{"compound": "transition state of the gas-phase protolysis TaH(NH2)2Cp2 + NH3 → Ta(NH2)3Cp2 + H2", "system": "singlet path", "method": "ωB97X-D3(BJ)", "Ta···H separation in the bond undergoing cleavage [Å]": 2.02, "Mayer bond order of the scissile tantalum–hydrogen bond": 0.43, "H···N separation in the bond undergoing cleavage [Å]": 1.42, "Mayer bond order of the scissile hydrogen–nitrogen bond": 0.28, "r(Ta–N) for the bond being formed [Å]": 2.19, "Mayer's bond order for the nascent tantalum-nitrogen bond": 0.69}